With harmonic transition-state theory on rev-vdW-DF2, we obtain for the reaction CH3C* → CH3* + C* on Al-terminated D023-ZrAl3(110) (remark: this method missed its lab check on barriers) a log10(kf/s⁻¹) at 200 °C of -0.7, a log10(kf/s⁻¹) at 300 °C of 1.7, a log10(kf/s⁻¹) at 400 °C of 3.5 and a base-10 logarithm of the per-site reverse rate constant in s⁻¹ at 300 °C and unit coverages of 3.1.

With harmonic transition-state theory on rev-vdW-DF2, we obtain for the reaction CH3OH* → CH3* + OH* on Rh(111) precovered with 1.3 hfac per nm² (1.57 nm² cell, hfac: hexafluoroacetylacetonate) (remark: this method missed its lab check on clean surfaces' barriers; the barrier may be too high, as the path starts above the reactants' lowest state) a log10(kf/s⁻¹) at 200 °C of -8.6, a log10(kf/s⁻¹) at 300 °C of -4.7, a log10(kf/s⁻¹) at 400 °C of -1.9, a base-10 logarithm of the per-site reverse rate constant in s⁻¹ at 300 °C and unit coverages of -5.7 and a log10(sr) at 300 °C, with sr the reactive sticking coefficient without blocking by the layer of -12.0.

Calculations on the dissociation of adsorbed CHCCH into adsorbed CHCC and H on the Al/Ru-terminated RuAl(110) surface with harmonic transition-state theory on r²SCAN+rVV10//rev-vdW-DF2 (remark: the same calculation in rev-vdW-DF2 missed its lab check on barriers; the slab's lower magnetic state isn't used) yield a log10(kf/s⁻¹) at 200 °C of 8.5, a log10(kf/s⁻¹) at 300 °C of 9.4, a log10(kf/s⁻¹) at 400 °C of 10.0 and a base-10 logarithm of the per-site reverse rate constant in s⁻¹ at 300 °C and unit coverages of 4.8.

Calculations on the reaction Ni(CH3N(CH3)CH2CHN(CH3)CH3)* → Ni* + CH3N(CH3)CH2CHN(CH3)CH3* on Ni/Si-terminated NiSi(010) (axes b < a < c) with harmonic transition-state theory on rev-vdW-DF2 (remark: this method missed its lab check on barriers) yield a log10(kf/s⁻¹) at 200 °C of 5.2, a log10(kf/s⁻¹) at 300 °C of 6.9, a log10(kf/s⁻¹) at 400 °C of 8.0 and a base-10 logarithm of the per-site reverse rate constant in s⁻¹ at 300 °C and unit coverages of 7.4.

Calculations on the reaction CH3N(CH2)CHCH* → CH3N(CH)CHCH* + H* on Co/Si-terminated CoSi2(110) with harmonic transition-state theory on rev-vdW-DF2 (remark: this method missed its lab check on barriers) yield a log10(kf/s⁻¹) at 200 °C of 9.3, a log10(kf/s⁻¹) at 300 °C of 10.2, a log10(kf/s⁻¹) at 400 °C of 10.8 and a base-10 logarithm of the per-site reverse rate constant in s⁻¹ at 300 °C and unit coverages of 8.9.

With harmonic transition-state theory on r²SCAN+rVV10//rev-vdW-DF2, we obtain for the surface reaction SiH4_ad → SiH3_ad + H_ad on Si-terminated TaSi2(10-12) in the presence of 7.9 coadsorbed Br per nm² (surface cell area 1.53 nm²) (remark: the same calculation in rev-vdW-DF2 missed its lab check on clean surfaces' barriers; the surface itself rearranges; it may split as it lands; the layer has a lower arrangement that the search missed; the layer rearranges into a higher form than its reference, and a lower one may exist; may include a further rebuilding of the surface; getting through the layer probably has a higher barrier) a log10(kf/s⁻¹) at 200 °C of -2.3, a log10(kf/s⁻¹) at 300 °C of -0.2 and a log10(kf/s⁻¹) at 400 °C of 1.3.

Calculations on the reaction Cu(CH3CH(CH2)CH3)* + H* → Cu* + CH3CH(CH3)CH3* on Al/Cu-terminated θ-CuAl2(101) with harmonic transition-state theory on RPBE//rev-vdW-DF2 (remark: a bond is so stretched that an adsorbate may be little more than its pieces; the barrier may be far too high, as the path may not begin at the reactant's lowest pose; the path may not begin at the reactant's pose) yield a log10 of the forward rate coefficient in s⁻¹ per surface site at 200 °C, for unit coverages of the reactants of 3.4, a log10 of the forward rate coefficient in s⁻¹ per surface site at 300 °C, for unit coverages of the reactants of 5.2 and a log10 of the forward rate coefficient in s⁻¹ per surface site at 400 °C, for unit coverages of the reactants of 6.4.

Calculations on the reaction Ni(tmeda)Cl2* → Ni(tmeda)Cl* + Cl* on Al-terminated Ni2Al3(10-11) (tmeda: tetramethylethylenediamine) with harmonic transition-state theory on rev-vdW-DF2 (remark: this method missed its lab check on barriers; it probably has a faster way to split) yield a log10(kf/s⁻¹) at 200 °C of 12.2, a log10(kf/s⁻¹) at 300 °C of 12.2, a log10(kf/s⁻¹) at 400 °C of 12.2, a base-10 logarithm of the per-site reverse rate constant in s⁻¹ at 300 °C and unit coverages of 6.8 and a log10 γ at 300 °C, γ = reaction probability per gas-surface collision of 0.0.